Simulation summary

Q: What does r2SCAN give for the GaHfCu2 (10-13) surface (space group P6_3/mmc)?
A: The E_vac − EF is 4.30 eV.

Q: What does r2SCANh give for Sr16Ge15SiO48 (space group Fm-3m)?
A: The formation energy from the elements is -2.48 eV atom⁻¹.

Q: What does r2SCAN give for the (103) surface of MnFe2Ga3 (space group P4/mmm) (slab: large)?
A: The E_ads(H) from r2SCAN is -0.39 eV, the E_ads(O) from r2SCAN is -0.56 eV and the r2SCAN-calculated ΔΔE_ads(H − O) is 0.17 eV.

Q: What does r2SCAN, with faces that a learned potential relaxed and DFT didn't give for trirutile-type V2LiF6?
A: The nanoparticle formation energy ΔEf at a size of 5 nm, using slab models relaxed only with a machine-learned interatomic potential is -3.163 eV atom⁻¹.

Task: estimate the r2SCAN result for Y3InO (space group Pm-3m).
Answer: bulk modulus B0 87 GPa

Q: What does r2SCAN give for an oxygen interstitial in orthorhombic NiSi (space group Pnma)?
A: The Eb of one added O atom is 0.04 eV, the volume change on inserting one O atom is 10.8 Å³ and the change in total magnetization of the cell upon insertion of one O atom is 0.00 μB.

Q: What does r2SCAN give for Al2Cu2TeS3 (space group C2)?
A: The formation energy from the elements is -0.80 eV atom⁻¹.

Task: estimate the r2SCAN result for ScAgRa2O4 (space group P4/mmm).
Answer: net spin moment 0.00 μB per atom

Q: What does r2SCAN give for SnAg2Se2S (space group Cmc2_1)?
A: The electronic contribution to the dielectric constant from r2SCAN is 9.41.

Task: estimate the r2SCAN result for Pt3Ge4 (space group R-3m).
Answer: bulk modulus B0 146 GPa

Task: estimate the r2SCAN result for a neutral O vacancy in Rb3CuO2 (space group P21/c).
Answer: vacancy-induced change in total magnetic moment 0.00 μB

Q: What does PBEsol give for the CuNb5 (103) surface (space group P4/mmm)?
A: The E_vac − EF is 4.43 eV.

Q: What does r2SCAN give for alpha-Rh2As?
A: The shear modulus is 80 GPa and the E-modulus is 213 GPa.

Task: estimate the r2SCAN+U result for V2PdO6 (space group C2/c).
Answer: net spin moment 0.00 μB per atom

Task: estimate the r2SCAN result for Ta2Ni3Si (space group P63/mmc).
Answer: largest atomic magnetic moment 0.57 μB, magnetization 0.44 T, unsigned degree of spin polarisation at EF 5 % and lowest energy among non-FM spin configurations, referenced to FM 17 meV per magnetic atom

Q: What does r2SCAN give for Ga8ZnNi6 (space group R-3)?
A: The density is 7.96 g/cm^3, the formation energy with respect to competing phases is 1 meV/atom, the cohesive energy per atom is 3.86 eV atom⁻¹ and the density of states at the Fermi energy is 0.27 per eV per atom.